formula  system  functional  remark  0 K thermochemical limit for the reaction [eV]
gas-phase dissociative ionization e⁻ + SnH(OMe) → Sn(OMe)⁺ + H + 2 e⁻  -  r²SCAN-D4//ωB97X-D3(BJ)  not checked against measurements  9.09
the gas-phase ion-pair formation e⁻ + CoCl(OH) → Co(OH)⁺ + Cl⁻ + e⁻  -  B2GP-PLYP-D3(BJ)//ωB97X-D3(BJ)  not checked against measurements  8.93
Al(OH2)⁺ formation from gas-phase AlCl(OH2) (e⁻ + AlCl(OH2) → Al(OH2)⁺ + Cl + 2e⁻)  -  ωB97M-V//ωB97X-D3(BJ)  not checked against measurements  10.12
gas-phase dissociative electron attachment e⁻ + ScCl2(OEt) → ScCl(OEt) + Cl⁻  -  B2GP-PLYP-D3(BJ)//ωB97X-D3(BJ)  not checked against measurements  1.76
the gas-phase dissociative ionization e⁻ + ZrCl3(NHMe) → ZrCl3⁺ + NHMe + 2 e⁻  -  r²SCAN-D4//ωB97X-D3(BJ)  not checked against measurements  11.65
the gas-phase dissociative ionization e⁻ + TiOCl2 → TiCl2 + O⁺ + 2 e⁻  -  CCSD(T)//ωB97X-D3(BJ)  not checked against measurements; a large triples correction  20.35
gas-phase dissociative ionization e⁻ + MoO2Et → MoO2 + C2H5⁺ + 2 e⁻  -  ωB97M-V//ωB97X-D3(BJ)  not checked against measurements  11.09
dissociative attachment (e + SbH → Sb⁻ + H, gas phase)  -  r²SCAN-D4//ωB97X-D3(BJ)  not checked against measurements  1.45
the gas-phase dissociative ionization e⁻ + ZnPh2 → ZnPh⁺ + Ph + 2 e⁻  -  B2GP-PLYP-D3(BJ)//ωB97X-D3(BJ)  not checked against measurements  10.66
the gas-phase dissociative electron attachment e⁻ + IrCl2(NH2) → IrCl2⁻ + NH2  -  ωB97M-V//ωB97X-D3(BJ)  not checked against measurements  -0.51
gas-phase dissociative electron attachment e⁻ + HfCl3(Me-amd) → HfCl2(Me-amd) + Cl⁻  Me-amd: N,N'-dimethylacetamidinato  B2GP-PLYP-D3(BJ)//ωB97X-D3(BJ)  not checked against measurements  1.77
electron-attachment-induced H2O loss from gas-phase BCl3(OH2) giving BCl3⁻  -  ωB97M-V//ωB97X-D3(BJ)  not checked against measurements  -0.17
gas-phase dissociative ionization e⁻ + MoCl3(NEt2) → MoCl2(NEt2)⁺ (rearranged) + Cl + 2 e⁻  -  ωB97M-V//ωB97X-D3(BJ)  not checked against measurements  11.00
NBr2⁺ formation from gas-phase NClBr2 (e⁻ + NClBr2 → NBr2⁺ + Cl + 2e⁻)  -  ωB97M-V//ωB97X-D3(BJ)  not checked against measurements  11.23
OsOF + O⁺ + 2e⁻ channel in the electron ionization of gas-phase OsO2F  -  r²SCAN-D4//ωB97X-D3(BJ)  not checked against measurements  20.48
electron-induced dipolar dissociation of gaseous YBr2(NH2) into YBr2⁺ and NH2⁻  -  PBE0-D3(BJ)//ωB97X-D3(BJ)  not checked against measurements  10.22
CF3⁺ + SiCl2 + 2e⁻ fragmentation channel of gas-phase Si(CF3)Cl2 under electron impact  -  CCSD(T)//ωB97X-D3(BJ)  not checked against measurements  10.73
the gas-phase ion-pair formation e⁻ + RuO2H2 → Ru(O)H2⁺ (rearranged) + O⁻ + e⁻  -  r²SCAN-D4//ωB97X-D3(BJ)  not checked against measurements  12.43
the gas-phase dissociative ionization e⁻ + GaCl2(StBu) → GaCl(StBu) + Cl⁺ + 2 e⁻  -  ωB97M-V//ωB97X-D3(BJ)  not checked against measurements  17.20
dissociation of an isolated FeI(CO)2 molecule into Fe(CO)2 and I⁻ upon capture of a free electron  -  PBE0-D3(BJ)//ωB97X-D3(BJ)  not checked against measurements  0.12
electron-induced dipolar dissociation of gaseous OsOCl into O⁻ and OsCl⁺  -  B2GP-PLYP-D3(BJ)//ωB97X-D3(BJ)  not checked against measurements  13.48
dissociation of an isolated RhCl2(OH) molecule into RhCl(OH) and Cl⁻ upon capture of a free electron  -  PBE0-D3(BJ)//ωB97X-D3(BJ)  not checked against measurements; a ground state's spin is unsure  -1.17
B(SiH3)Cl + Cl⁺ + 2e⁻ channel in the electron ionization of gas-phase B(SiH3)Cl2  -  ωB97M-V//ωB97X-D3(BJ)  not checked against measurements  18.11
gas-phase dissociative ionization e⁻ + CF3OCHF2 → CF3O⁺ (much stretched) + CHF2 + 2 e⁻  parent molecule: difluoromethyl trifluoromethyl ether  CCSD(T)//ωB97X-D3(BJ)  DFT may falsely share the charge between the ion's pieces  17.37
gas-phase dissociative electron attachment e⁻ + HfCp2Me → HfCp2⁻ + CH3  -  ωB97M-V//ωB97X-D3(BJ)  not checked against measurements  3.21
WBr4⁻ formation by electron attachment to gas-phase WBr5 with loss of a neutral bromine atom  -  r²SCAN-D4//ωB97X-D3(BJ)  not checked against measurements  0.10
InClBr⁻ formation by electron attachment to gas-phase InClBr2 with loss of a neutral bromine atom  -  ωB97M-V//ωB97X-D3(BJ)  not checked against measurements  -0.19
gas-phase dissociative ionization e⁻ + AlMe2(NH2) → AlMe(NH2)⁺ + CH3 + 2 e⁻  -  PBE0-D3(BJ)//ωB97X-D3(BJ)  not checked against measurements  9.89
dissociation of an isolated NiO2 molecule into NiO and O⁻ upon capture of a free electron  -  B2GP-PLYP-D3(BJ)//ωB97X-D3(BJ)  not checked against measurements; a ground state's spin is unsure; spin-contaminated  1.85
gas-phase ion-pair formation e⁻ + ZnMe(nBu) → ZnMe⁻ + nBu⁺ (rearranged) + e⁻  -  B2GP-PLYP-D3(BJ)//ωB97X-D3(BJ)  not checked against measurements  9.16
SbHBr⁺ formation from gas-phase SbHBr2 (e⁻ + SbHBr2 → SbHBr⁺ + Br + 2e⁻)  -  ωB97M-V//ωB97X-D3(BJ)  not checked against measurements  10.97
SiI3⁺ formation from gas-phase SiI4 (e⁻ + SiI4 → SiI3⁺ + I + 2e⁻)  -  CCSD(T)//ωB97X-D3(BJ)  not checked against measurements  9.93